DFT results

Compound & Symmetry & Theory & Result & lab value \\
\hline
orthorhombic Ba$_{2}$GaGe & Amm2 & r²SCAN & product of resistivity and electron mean free path along the least favourable axis 183 ×10⁻¹⁶ Ω m²; charge-current spin polarization P$_{j}$ 10 % & - \\
hexagonal Rh$_{2}$Ta$_{9}$S$_{6}$ & P-62m & r²SCAN & mean net atomic charge of Rh from Bader analysis -1.81 e; mean net atomic charge of Ta from Bader analysis 1.20 e; mean net atomic charge of S from Bader analysis -1.20 e & - \\
monoclinic C$_{7}$HClKNO$_{4}$ & P2$_{1}$/c & r2SCAN+rVV10 & zz component of the Cl electric-field-gradient tensor in its principal axis system 36.0 ×10²¹ V/m²; asymmetry parameter of the electric field gradient at Cl 0.12; magnitude of C$_{Q}$(Cl) 71.1 MHz; position of the highest-frequency peak in the chlorine NQR spectrum 35.6 MHz & - \\
Ba2Sr2Zn3 & R-3m & r²SCAN & closest Sr–Zn contact distance 3.28 angstrom; closest Ba–Zn contact distance 3.44 angstrom & - \\
orthorhombic NiSeO$_{4}$ & Pmn2$_{1}$ & r2SCAN+U shifted to the HSE06 gap & direct absorption onset at α = 1 μm⁻¹ 5.21 eV; theoretical absorption onset energy minus bandgap 0.52 eV; direct absorption onset at α = 10 μm⁻¹ 5.51 eV; 589 nm absorption coefficient due to k-conserving transitions 0.00 per μm; ideal solar cell efficiency η (thickness L = 0.5 μm, direct absorption) 0.0 % & - \\
cubic CoNiIrGa & F-43m & r²SCAN & 3d-projected local density of states at the Fermi level per eV per cobalt atom 0.44; 3d-projected local density of states at the Fermi level per eV per nickel atom 0.73; 5d-projected local density of states at the Fermi level per eV per iridium atom 0.47; 4s-projected local density of states at the Fermi level per eV per gallium atom 0.028; 4p-projected local density of states at the Fermi level per eV per gallium atom 0.16 & - \\
monoclinic Tl$_{3}$YSe$_{3}$ & P2$_{1}$/m & r2SCAN+rVV10 & energy above the hull (EAH) 8 meV per atom; cohesive energy E$_{c}$ 3.88 eV atom⁻¹; ρ$_{calc}$ 7.11 g/cm³; energy of formation including the spin-orbit interaction -1.041 eV atom⁻¹ & - \\
cubic MnF$_{2}$ & Fm-3m & r2SCAN+U & maximum spin moment within an atomic sphere 4.40 μB & MnF2 (rutile, P42/mnm): ordered moment = 4.98 μB (for Mn, extrapolated to 0 K) \\
orthorhombic Cs$_{2}$PdCl$_{2}$F$_{2}$ & Cmmm & r2SCAN+rVV10 & formation energy per atom -2.05 eV atom⁻¹ & - \\
tetragonal Ta$_{2}$FeRh & P4/mmm & r²SCAN & occupation n_5d per Ta atom 4.0; normalized first moment of the occupied Ta 5d projected density of states about E$_{F}$ -2.93 eV; occupation n_3d per Fe atom 6.8; normalized first moment of the occupied Fe 3d projected density of states about E$_{F}$ -2.38 eV; occupation n_4d per Rh atom 8.2; normalized first moment of the occupied Rh 4d projected density of states about E$_{F}$ -3.56 eV & - \\
tetragonal Y$_{2}$Pt$_{9}$Zn & P4/mmm & r²SCAN & ε$_{1}$ at 633 nm 13; imaginary part of the relative permittivity at 633 nm 24 & - \\
Na2Ba3Cr4F20 & P21/c & r2SCAN+U & energy offset ΔE to the next same-spin valence band 0.00 eV; ΔE to VB top of opposite spin 2.19 eV & - \\
cubic perovskite EuTiO$_{3}$ & - & r²SCAN & ω$_{p}$ 0.74 eV; root-mean-square Fermi velocity 1.16 ×10⁵ m/s; figure of merit ρ$_{0λ}$ 163 ×10⁻¹⁶ Ω m² & - \\
monoclinic V$_{4}$W$_{2}$Zn$_{3}$C$_{3}$ & C2/c & r²SCAN & DOS at the Fermi level 0.41 per eV per atom & - \\
cubic Rb$_{2}$UNpSe$_{6}$ & Fm-3m & r2SCAN+rVV10 & N$_{v}$ at room temperature 1.2e+20 per cm³; energy offset ΔE to the next same-spin valence band 0.00 eV; ΔE to VB top of opposite spin 0.15 eV & - \\
monoclinic CuAsTe & C2/m & r²SCAN & V/N 24.4 A^3/atom & - \\
monoclinic Zr$_{2}$TiNi$_{2}$Pd$_{2}$As$_{4}$ & Pm & r²SCAN & zz component of the Ti electric-field-gradient tensor in its principal axis system -1.23 ×10²¹ V/m²; asymmetry parameter of the electric field gradient at Ti 0.59; magnitude of C$_{Q}$(Ti) 7.33 MHz; position of the highest-frequency peak in the titanium NQR spectrum 1.51 MHz & - \\
triclinic Cs$_{2}$LiNbS$_{4}$ & P-1 & r2SCAN+rVV10 & avg. Bader vol. (Cs) 38.3 Å^3; avg. Bader vol. (Li) 3.8 Å^3; avg. Bader vol. (Nb) 14.4 Å^3; avg. Bader vol. (S) 37.1 Å^3 & - \\
tetragonal Na2ZnGeS4 & I-4 & r²SCAN & in-plane electron effective mass m*$_{ab}$ 0.37 mₑ; effective electron mass in the c direction 0.41 mₑ & - \\
orthorhombic TaRhPd & Cmcm & r²SCAN & V/N 15.4 A^3/atom & - \\
LaSn2Bi & P4/mmm & r2SCAN+rVV10 & L* 85; colour parameter a* 1; CIE b* 2; chroma C* 2 & - \\
C14H9LaN2O10 & P-1 & r2SCAN+rVV10 & occupation n_2p per N atom 3.5; DOS-weighted average of E − E$_{VBM}$ over occupied N 2p states -3.65 eV; occupation n_1s per H atom 0.5; DOS-weighted average of E − E$_{VBM}$ over occupied H 1s states -6.13 eV; occupation n_5d per La atom 1.1; DOS-weighted average of E − E$_{VBM}$ over occupied La 5d states -3.22 eV & - \\
monoclinic Ca$_{3}$MgPa$_{2}$N$_{6}$ & C2/m & r²SCAN & energy offset between the first and second valence bands 0.41 eV & - \\
rhombohedral SrHf(BO$_{3}$)$_{2}$ & R-3 & r²SCAN & K/G 2.22; longitudinal elastic wave velocity (v$_{l}$) 5.85 km s⁻¹; v$_{t}$ 3.11 km s⁻¹; average sound speed v$_{avg}$ 3.47 km s⁻¹; Debye temperature 450 K; theoretical minimum κ$_{L}$ 1.3 W m⁻¹ K⁻¹ & - \\
La2PdSn3 & Cm & r²SCAN & 5d-projected local density of states at the Fermi level per eV per lanthanum atom 0.77; 4f-projected local density of states at the Fermi level per eV per lanthanum atom 0.086; 4d-projected local density of states at the Fermi level per eV per palladium atom 0.18; 5s-projected local density of states at the Fermi level per eV per tin atom 0.037; 5p-projected local density of states at the Fermi level per eV per tin atom 0.33 & - \\
Cs2LiFe3F12 & R-3m & r2SCAN+U & in-plane electron effective mass m*$_{ab}$ 6.9 mₑ & - \\
monoclinic SrMg$_{9}$Ga$_{3}$ & C2/m & r²SCAN & ε$_{1}$ at 633 nm -22; imaginary part of the relative permittivity at 633 nm 20 & - \\
FeCoPd4 & C2/m & r²SCAN & total magnetic moment per atom 1.09 μB per atom & - \\
monoclinic SrCa$_{2}$VF$_{8}$ & P2/m & r2SCAN+U shifted to the HSE06 gap & n(589 nm) at 43° from the a axis 1.50; refractive index n for 589 nm light polarised at 47° to the c axis 1.51; b-axis refractive index at 589 nm 1.51 & - \\
Ba5Yb8Zn4O21 & I4/m & r2SCAN shifted to the HSE06 gap & direct absorption onset at α = 1 μm⁻¹ 4.26 eV; theoretical absorption onset energy minus bandgap 0.03 eV; direct absorption onset at α = 10 μm⁻¹ 4.40 eV; 589 nm absorption coefficient due to k-conserving transitions 0.00 per μm; ideal solar cell efficiency η (thickness L = 0.5 μm, direct absorption) 0.0 % & - \\
triclinic C$_{10}$H$_{11}$NO$_{4}$ & P-1 & r2SCAN+rVV10 & single-crystal elastic constant C44 13.3 GPa; single-crystal elastic constant C55 11.2 GPa; single-crystal elastic constant C66 8.8 GPa; single-crystal elastic constant C14 -5.6 GPa; single-crystal elastic constant C15 3.9 GPa; single-crystal elastic constant C16 -6.8 GPa & - \\
tetragonal CaHf$_{2}$Ir$_{3}$ & P4/mmm & r²SCAN & interband imaginary permittivity ε″ at 3 eV 9.8; interband imaginary permittivity ε″ at 5 eV 13 & - \\